Computed values

crystal & space group & functional & result \\
\hline
Zn$_2$RhMg & P4/mmm, #123 & r2SCAN meta-GGA & mean Bader atomic volume of magnesium 5.2 Å^3; mean Bader atomic volume of rhodium 21.4 Å^3; mean Bader atomic volume of zinc 15.4 Å^3 \\
YSc2AlN & P4/mmm & r2SCAN meta-GGA & mean Bader atomic volume of yttrium 16.0 Å^3; mean Bader atomic volume of scandium 12.6 Å^3; mean Bader atomic volume of aluminum 37.1 Å^3; mean Bader atomic volume of nitrogen 15.0 Å^3 \\
ordered SrSe$_{0.25}$S$_{0.75}$ & C2/m, #12 & r2SCAN+rVV10 & mean Bader atomic volume of strontium 19.0 Å^3; mean Bader atomic volume of selenium 39.5 Å^3; mean Bader atomic volume of sulfur 36.1 Å^3 \\
Ag$_2$Ca$_6$Sr & C2/m, #12 & r2SCAN meta-GGA & mean Bader atomic volume of strontium 32.7 Å^3; mean Bader atomic volume of calcium 27.7 Å^3; mean Bader atomic volume of silver 63.0 Å^3 \\
C6H8N2O2 & P21/c & r2SCAN+rVV10 & mean Bader atomic volume of carbon 9.0 Å^3; mean Bader atomic volume of hydrogen 5.7 Å^3; mean Bader atomic volume of oxygen 16.0 Å^3; mean Bader atomic volume of nitrogen 9.1 Å^3 \\
AlRhTi & P6$_3$/mmc, #194 & r2SCAN meta-GGA & mean Bader atomic volume of titanium 10.6 Å^3; mean Bader atomic volume of rhodium 25.4 Å^3; mean Bader atomic volume of aluminum 8.1 Å^3 \\
Zr2Ni2In & Cmmm & r2SCAN meta-GGA & mean Bader atomic volume of zirconium 15.1 Å^3; mean Bader atomic volume of nickel 16.1 Å^3; mean Bader atomic volume of indium 25.6 Å^3 \\
HgAuF5 & P-1 & r2SCAN+rVV10 & mean Bader atomic volume of mercury 17.2 Å^3; mean Bader atomic volume of gold 17.4 Å^3; mean Bader atomic volume of fluorine 11.9 Å^3 \\
Ba4CaSe5 & R-3m & r2SCAN+rVV10 & mean Bader atomic volume of barium 28.0 Å^3; mean Bader atomic volume of calcium 15.1 Å^3; mean Bader atomic volume of selenium 42.3 Å^3 \\
Cs$_3$PCl$_6$ & P2$_1$/c, #14 & r2SCAN+rVV10 & mean Bader atomic volume of cesium 38.8 Å^3; mean Bader atomic volume of phosphorus 12.4 Å^3; mean Bader atomic volume of chlorine 33.8 Å^3 \\
SnFe$_5$ & P-3m1, #164 & r2SCAN meta-GGA & mean Bader atomic volume of iron 12.2 Å^3; mean Bader atomic volume of tin 17.6 Å^3 \\
Cr$_2$Tl$_3$KO$_8$ & P-3m1, #164 & r2SCAN meta-GGA & mean Bader atomic volume of potassium 18.6 Å^3; mean Bader atomic volume of thallium 28.8 Å^3; mean Bader atomic volume of chromium 7.1 Å^3; mean Bader atomic volume of oxygen 16.2 Å^3 \\